First-principles data

Task: estimate the r2SCAN result for the (11$\bar{2}$0) AlCdAsSe surface (R3m, rhombohedral) (8.2 Å film).
Answer: electron affinity 3.78 eV

Task: estimate the r2SCAN result for the (100) AgNa$_2$PO$_4$ surface (I$\bar{4}$2m, tetragonal) (4.8 Å film).
Answer: electron affinity 2.15 eV

Experiment gives BaSnO3 (Pm-3m) an electron affinity of 3.91 eV.
Q: What does PBEsol give for the (11$\bar{2}$0) barium tin oxide surface (R$\bar{3}$, rhombohedral) (5.7 Å film)?
A: The electron affinity is 3.06 eV.

Q: What does HSEsol give for the (110) CdBeSe$_2$ surface (I$\bar{4}$2d, tetragonal) (8.0 Å film)?
A: The electron affinity is 3.43 eV.

Q: What does HISS give for the (100) ordered In$_{0.8}$Ga$_{0.2}$As surface (I$\bar{4}$, tetragonal) (14.2 Å film)?
A: The electron affinity is 3.66 eV.

Task: estimate the TASK result for the (11-20) surface of MgCdZnSe3 (P3m1) (10.4 Å film).
Answer: electron affinity 2.89 eV

Task: estimate the HISS+SOC result for a 2D sheet of RhSbSe$_4$ (C2/m, monoclinic) (3 layers).
Answer: electron affinity 5.07 eV

Task: estimate the HSE06 result for the (010) Bi$_2$Sr$_2$O$_2$S$_3$ surface (C2/m, monoclinic) (5.9 Å film).
Answer: electron affinity 3.42 eV